Computed values

Q: What does HSE06 on r2SCAN geometries give for an O atom (bonded to 3 In and 1 Ga; 3.78 Å from the defect) at an O vacancy holding one H (charge -1; as H on metal; the missing O was bonded to 1 In and 2 Ga; nearest metals Ga at 1.8 Å, Ga at 2.0 Å, In at 2.4 Å, Ga at 2.8 Å and In at 3.1 Å) in amorphous InGaO_x (In/Ga = 2/1) (remark: such values missed their lab check; a learned potential made the glass; it may ionize in a larger cell; metals trap two of the electrons, and in HSE06 such forms are almost never as stable as charge +1)?
A: The ¹⁷O quadrupolar coupling constant C_Q is -2.06 MHz.

Q: What does DFT-r2SCAN give for an O atom (bonded to 2 Ga; 3.95 Å from the defect) at an O vacancy (charge +2; the missing O was bonded to 3 Ga and 1 Zn; nearest metals Zn at 2.3 Å, Ga at 2.4 Å, Ga at 2.5 Å, Ga at 2.6 Å and Ga at 3.2 Å) in amorphous GaZnO_x (Ga/Zn = 5/1) (remark: such values missed their lab check; a learned potential made the glass; includes a lasting rearrangement of the glass; the sign means little, as η is near 1)?
A: The ¹⁷O quadrupolar coupling constant C_Q is 5.18 MHz and the electric field gradient asymmetry parameter is 0.95.

Task: estimate the LAK on r2SCAN geometries result for an O atom (bonded to 3 Ga; 3.09 Å from the defect) at an O vacancy holding one H (charge -1; as H on metal; the missing O was bonded to 4 Ga; nearest metals Ga at 1.4 Å, Ga at 1.8 Å, Ga at 2.3 Å, Ga at 2.5 Å and Ga at 3.3 Å) in amorphous InGaO_x (In/Ga = 1/5) (remark: such values missed their lab check; a learned potential made the glass; it may ionize in a larger cell; metals trap two of the electrons, and in HSE06 such forms are almost never as stable as charge +1).
Answer: ¹⁷O quadrupolar coupling constant C_Q 4.25 MHz

Task: estimate the DFT-r2SCAN result for an O atom (bonded to 2 In and 1 Ga; 2.34 Å from the defect) at an O vacancy holding one H (charge -1; as H on metal; the missing O was bonded to 1 In and 2 Ga; nearest metals Ga at 1.5 Å, In at 1.6 Å, Ga at 2.3 Å, Ga at 3.3 Å and In at 3.4 Å) in amorphous InGaO_x (In/Ga = 1/2) (remark: such values missed their lab check; a learned potential made the glass; metals trap two of the electrons, and in HSE06 such forms are almost never as stable as charge +1).
Answer: ¹⁷O quadrupolar coupling constant C_Q 5.20 MHz and electric field gradient asymmetry parameter 0.32

Q: What does HSE06 on r2SCAN geometries give for an O atom (bonded to 3 Ga; 3.14 Å from the defect) at an O vacancy holding one H (charge -1; as H on metal; the missing O was bonded to 1 In, 1 Ga and 1 Zn; nearest metals Ga at 1.7 Å, In at 2.0 Å, Zn at 2.2 Å, Ga at 3.2 Å and Ga at 3.7 Å) in amorphous multicomponent oxide with In, Ga and Zn cations in a mole ratio of 1:4:1 (remark: such values missed their lab check; a learned potential made the glass; metals trap two of the electrons, and in HSE06 such forms are almost never as stable as charge +1)?
A: The ¹⁷O quadrupolar coupling constant C_Q is 4.49 MHz.